Simulation summary

compound & space group & system & theory & result & lab value \\
\hline
Ni2AlSi3 & P-4m2 & - & r2SCAN meta-GGA & theoretical bandgap 0.0 eV & - \\
CaCu2Ga & Pnma & (201) surface plane & r2SCAN meta-GGA & work function Φ 3.6 eV & - \\
RbAsP2O7 & P-1 & - & r2SCAN meta-GGA & mass per unit volume 3.09 g/cc; ΔE vs. competing phases 16 meV atom⁻¹; cohesive energy (E_coh) 4.87 eV atom⁻¹ & - \\
SiC & P-3m1 & - & r2SCAN meta-GGA & formation energy per atom -0.2 eV atom⁻¹ & SiC (β, cubic, F-43m): formation enthalpy = -65.3 kJ/mol (298 K) \\